{"formula": "YNiAl2", "sg": "P4/mmm", "xc": "PET-OMAD-S (machine-learned potential)", "remark": "doubtful: the cell and its end members may not have kept one structure", "ΔE_mix vs. Pm-3m YAl and Pm-3m NiAl [meV/atom]": 244.6}